Calculated properties

amorphous phase of TiSi₂O₆, one CO molecule, at one cell's lowest site, centred 3.12 Å from the nearest atom of the undisturbed glass, closest contact C to Ti 2.44 Å by r2SCAN on r2SCAN+rVV10 geometries (remark: not checked against measurements; a learned potential made the glass) => energy of solution from the gas phase (negative if energetically favourable) -0.33 eV
HfO₂/GaN(0001) interface, Hf atom (bonded to 4 O at 2.04 to 2.15 Å and 2 N at 2.37 to 2.41 Å; 3.1 Å from the defect's centre; 0.9 Å into the amorphous HfO2 from the interface at the N face (000-1) of GaN) at an N dangling bond (backed by three Ga) (charge 0; spin moment 1 μB; 1.2 Å into the GaN from the interface at the N face (000-1) of GaN) in a stack by PBEsol ΔSCF on HSE06 geometries (remark: atoms' shifts narrowly missed their lab check; one small model of the interface; the frozen core made Hf's shifts 21% too large in test molecules) => Hf 4f ΔBE (initial-state part, ref. mean BE inside a-HfO₂ without the defect) 0.28 eV, final-state relaxation component of the hafnium 4f photoemission shift from the average line inside the amorphous HfO₂ before the defect is introduced -0.20 eV
amorphous SiO2 with 4.1 OH per nm², band of the Hf-N stretch of N bonded to two C and Hf (the highest in wavenumber of 3 such; one mode per cell) at the reacting site after the step O-H* + Hf(NEtMe)4 → O-Hf(NEtMe)3* + HNEtMe, 1.5 nm² cell by rev-vdW-DF2 (remark: such values missed their lab check in r2SCAN+rVV10; one small patch, and a learned potential made the glass; the product may have lower forms) => harmonic vibrational wavenumber ν̃ 562 1/cm
bixbyite In2O3 (space group Ia-3), Te on O's site, net spin 1 μB at charge +3 and 0 μB at charge +2, in a metastable form at charge +2 by DD-r2SCAN + one-dimensional multiphonon theory with HSE06 coupling (remark: it has rearranged away from the named sites; one charge is never the lowest (negative U); from an extrapolated curve; such values missed their lab check badly, and real capture can be far faster) => direct multiphonon electron capture cross-section at room temperature, charge state +3 9.4e-15 cm²
initially bare Al(110), then modified (added F: 13.3 per nm²), recoil ejection of F from the surface, kick along the outward normal to the F atom, which has 1 F-Al bond to the surface and is outermost, 0.90 nm² cell at 0 K, one trajectory after a recoil of 9.392 eV by r2SCAN molecular dynamics => E_kin,⊥ of the F atom at 5.65 fs 8.03 eV, E_kin,⊥ of the F atom at 11.98 fs 5.90 eV, E_kin,⊥ of the F atom at 18.04 fs 4.33 eV, E_kin,⊥ of the F atom at 26.5 fs 3.01 eV, E_kin,⊥ of the F atom at 36.17 fs 2.29 eV, E_kin,⊥ of the F atom at 48.54 fs 1.92 eV
amorphous InGaZnO4 with 6.9 OH per nm², band of the O-H stretch of OH bonded to Ga and In (one mode per cell) at the reacting site before the step O-H* + TiCl4 → O-TiCl3* + HCl, 1.2 nm² cell by rev-vdW-DF2 (remark: one small patch, and a learned potential made the glass) => mean internuclear distance r of the bonds taking part in the stretch 0.975 Å
polar o-ZrO₂ co-doped on the cation sublattice with Mg (6.25%) and Mo (6.25%), stress-free, one quasi-random Zr28Mg2Mo2O64 cell by r2SCAN+rVV10 => ⟨Z*⟩ of Mg 2.38 e, ⟨Z*⟩ of Zr 5.40 e, ⟨Z*⟩ of Mo 6.35 e, ⟨Z*⟩ of O -2.63 e
a single Ti adatom at an A step (with a square microfacet) of Pt(111) by transition-state theory on PBEsol (remark: the same calculation in r2SCAN+rVV10 missed its lab check on barriers; the prefactor is assumed, and may be tenfold off) => interlayer mass-transport rate per path, exchange mechanism, downward, at 25 °C 2e+09 s⁻¹, interlayer mass-transport rate per path, exchange mechanism, downward, at 100 °C 9.1e+09 s⁻¹, interlayer mass-transport rate per path, exchange mechanism, downward, at 250 °C 5.2e+10 s⁻¹, interlayer mass-transport rate per path, exchange mechanism, downward, at 400 °C 1.4e+11 s⁻¹
amorphous phase of In-Ga-Zn-O with 5:1:6 cation stoichiometry, O atom (bonded to 1 In, 1 Ga and 2 Zn at 2.01 to 2.13 Å), defect-free, quenched sample 5 by r²SCAN (remark: such values missed their lab check; a learned potential made the glass) => oxygen-17 quadrupolar coupling C_Q -1.84 MHz, quadrupole asymmetry parameter η 0.37
gas-phase ligand exchange Ta((CH3)3CN)(N(CH3)2)3 + SiH2I2 → Ta((CH3)3CN)(N(CH3)2)2I + SiH2IN(CH3)2 by r2SCAN-D4//ωB97X-D3(BJ) (remark: not checked against measurements) => ΔH_rxn at 298 K -84.0 kJ/mol
amorphous phase of In-Ga-Zn-O with 2:3:1 cation stoichiometry, O atom (bonded to 2 In and 1 Ga; 2.82 Å from the defect) at interstitial H (charge -1; as a hydroxyl; nearest metals Ga at 2.3 Å, In at 2.8 Å, In at 2.8 Å, In at 2.9 Å and Ga at 2.9 Å) by HSE06 on r2SCAN geometries (remark: such values missed their lab check; a learned potential made the glass; metals trap two of the electrons, and in HSE06 such forms are almost never as stable as charge +1; includes a lasting rearrangement of the glass) => oxygen-17 quadrupolar coupling C_Q 4.36 MHz
amorphous phase of In-Ga-Zn-O with 3:1:1 cation stoichiometry, O atom (of a hydroxyl; neighbours In at 2.17 Å (which has 5 O), In at 2.37 Å (6 O), In at 2.55 Å (6 O); H at 0.993 Å; 0.99 Å from the defect) at interstitial H (charge +1; as a hydroxyl; nearest metals In at 2.4 Å, Zn at 2.6 Å, In at 2.6 Å, In at 2.9 Å and Ga at 3.0 Å) by r²SCAN (remark: not checked against measurements; a learned potential made the glass; without the cell's charged background, about 0.2 eV higher per unit of positive charge; with the core hole its sign may differ) => O 1s BE shift (initial state only) vs. mean O BE of the defect-free film 0.74 eV, ΔE_B(O 1s, initial state) with respect to the same site in the defect-free cell 0.86 eV
gallium arsenide (GaAs), Ca replacing Ga, in its lowest form at each charge by DD-r2SCAN => relaxation volume for q = -1, E_F at the VBM 21.4 Å^3, charge-state -1 relaxation volume, Fermi level pinned to the conduction band edge 3.1 Å^3, slope of defect formation energy vs. (001) biaxial tensile strain, charge state -1, Fermi level at VBM -115 meV/%, strain derivative of the defect formation energy under uniaxial tension along [110], charge state -1, Fermi level at the VBM -56 meV/%
In-Zn-O in the amorphous phase (In:Zn at. ratio 1:1), O atom (bonded to 1 In and 2 Zn; 3.67 Å from the defect) at an O vacancy with one H 2.2 Å away (charge -1; as H on metal; the missing O was bonded to 2 In and 1 Zn; the metals nearest to the vacant site are Zn at 1.7 Å, In at 1.7 Å, In at 1.9 Å, Zn at 3.1 Å and Zn at 3.5 Å) by r²SCAN (remark: not checked against measurements; a learned potential made the glass; it may ionize in a larger cell; metals trap two of the electrons, and in HSE06 such forms are almost never as stable as charge +1; without the cell's charged background, about 0.2 eV higher per unit of positive charge; with the core hole its sign may differ) => O 1s BE shift (initial state only) vs. mean O BE of the defect-free film -0.91 eV, ΔE_B(O 1s, initial state) with respect to the same site in the defect-free cell -0.01 eV
the gas-phase abstraction SiH(CH3)3 + CF3 → Si(CH3)3 + CHF3 by transition-state theory with Eckart tunneling on r2SCAN-D4//ωB97X-D3(BJ) => common logarithm of the high-pressure limiting rate coefficient in cm³ molecule⁻¹ s⁻¹ at 100 °C -14.2, common logarithm of the high-pressure limiting rate coefficient in cm³ molecule⁻¹ s⁻¹ at 200 °C -14.0, common logarithm of the high-pressure limiting rate coefficient in cm³ molecule⁻¹ s⁻¹ at 300 °C -13.9, common logarithm of the high-pressure limiting rate coefficient in cm³ molecule⁻¹ s⁻¹ at 400 °C -13.8
rutile germanium dioxide, Au replacing Ge, charge 0, spin 1/2, about C2h symmetry, nucleus: Au with 6 O at 1.96 to 2.10 Å, part of the defect and with the most spin by r2SCAN on HSE06 geometries (remark: transition-metal guests' couplings missed their lab check; the orbital term is left out, and may be large) => isotropic part of the ¹⁹⁷Au hyperfine tensor -103 MHz, dipolar part T of the ¹⁹⁷Au hyperfine coupling (A∥ = a_iso + 2T) 18.9 MHz